First-principles data

Task: estimate the r²SCAN result for Er<sub>4</sub>PtCd (space group F-43m).
Answer: average volume per atom 25.5 Å³/atom

Task: estimate the HSE result for CeTeO5 (space group C2/c).
Answer: enthalpy of formation -1.98 eV/atom

Task: estimate the r²SCAN result for Fe<sub>5</sub>B<sub>3</sub>(102) (space group I4/mcm).
Answer: vacuum work function 4.71 eV

Task: estimate the GGA-PBEsol result for Ca3Ni8Pt (space group R-3m).
Answer: bulk modulus B 127 GPa

Q: What does a photodiode's simulation (drift-diffusion, with HSE06's gap and AMSET on r2SCAN's bands) give for Mg7Al22O40 (space group Cm)?
A: The photodiode cut-off frequency is 2.08 GHz, the bandwidth-efficiency product is 1.64 GHz, the photocurrent density at saturation is 533.5 A/cm² and the quantum efficiency η at λ = 193 nm is 79 %.

Task: estimate the B3LYP result for chalcopyrite copper thiogallate (space group I-42d).
Answer: magnetization M 0.00 μ_B/atom

Task: estimate the HSE result for MgCd2ZnSe4 (space group I-4).
Answer: phonon thermal conductivity in the direction of highest conductivity at room temperature from HSE06 Boltzmann transport calculations 6.28 W m-1 K-1

Q: What does r²SCAN give for sulvanite-type copper vanadium selenide(111) (remark: may be polar)?
A: The surface energy per unit area is 0.61 J m⁻².

Task: estimate the r2SCAN+rVV10 result for Ba5Cd2Sb4O2 (space group C2/m).
Answer: calculated electronic band gap 0.14 eV

Q: What does Meep, on r2SCAN give for CdBiSb (space group P1)?
A: The wire-grid polarizer extinction ratio at 193 nm is 7.4 dB and the wire-grid transmission for the passed polarisation at 193 nm is 24 %.

In experiments on NdGaO3 (Pnma), the density is 7.57 g/cm³ (orthorhombic, single crystal).
Task: estimate the r²SCAN result for neodymium gallium oxide (NdGaO<sub>3</sub>) (space group Pnma).
Answer: mass density 7.52 g/cm³ and signed distance to the hull of all other phases (positive above) 0 meV per atom

Task: estimate the r²SCAN result for ReSi (space group P213).
Answer: rms electron velocity at the Fermi level 3.35 10⁵ m/s, a-axis plasma frequency 3.66 eV, ħω_p,b 3.66 eV and plasma frequency along the c axis 3.66 eV

Q: What does r2SCAN+rVV10 give for RbCeCuSe<sub>3</sub> (space group Cmcm)?
A: The average volume per atom is 27.5 Å³/atom.

Q: What does r²SCAN give for ScPtCu<sub>2</sub> (space group I4/mmm)?
A: The ρ(300 K) is 10.0 μΩ·cm.

Task: estimate the r2SCAN with the coupling to phonons result for MgZnGa<sub>2</sub> (space group P4/mmm).
Answer: γ (r2SCAN) 4.91 mJ/(mol K²)

Q: What does r2SCAN+rVV10 give for Bi<sub>5</sub>Se<sub>5</sub>S<sub>2</sub>(101) (space group C2/m)?
A: The vacuum work function is 4.35 eV.

Q: What does r²SCAN give for orthorhombic perovskite barium uranate(IV)?
A: The average volume per atom is 17.2 Å³/atom.

Task: estimate the r2SCAN+rVV10 result for CuZnAlTe<sub>3</sub> (space group Cm).
Answer: highest principal lattice thermal conductivity (LTC) at room temperature from an r2SCAN phonon BTE calculation 12.35 W m-1 K-1

Task: estimate the r²SCAN result for Ta<sub>4</sub>NbB<sub>6</sub>(010) (space group Cmmm).
Answer: surface energy per unit area 3.95 J m⁻²

Q: What does r2SCAN+rVV10 give for Ag<sub>2</sub>HgGeTeS<sub>3</sub> (space group Cm)?
A: The mass density is 6.06 g/cm³, the signed distance to the hull of all other phases (positive above) is 41 meV per atom and the cohesive energy per atom is 3.08 eV/atom.

Experimentally, Cu3Sn (phase not stated) has a density of 8.9 g/cm³ (298 K).
Task: estimate the r²SCAN result for Cu<sub>3</sub>Sn (space group Cmcm).
Answer: mass density 9.15 g/cm³, signed distance to the hull of all other phases (positive above) 30 meV per atom, cohesive energy per atom 3.71 eV/atom and electronic density of states at the Fermi level N(E<sub>F</sub>) 0.23 per eV per atom

Q: What does G0W0@r2SCAN give for titanium trialuminide (TiAl<sub>3</sub>) (space group I4/mmm)?
A: The hot-electron lifetime at 2 eV (G0W0) is 6.2 fs, the G0W0 electron inelastic mean free path at 2 eV is 1.4 nm, the G0W0 electron inelastic mean free path at 5 eV is 0.8 nm, the hot-hole lifetime at 2 eV (G0W0) is 6.1 fs and the hole λ<sub>inel</sub> (2 eV, G₀W₀) is 3.5 nm.

Q: What does r2SCAN+rVV10 give for distorted 1T-niobium(IV) telluride?
A: The magnetization M is 0.00 μ_B/atom.

Task: estimate the r²SCAN result for ordered Mg<sub>0.4</sub>Cd<sub>0.6</sub>Se (space group Cmc2<sub>1</sub>).
Answer: average volume per atom 27.8 Å³/atom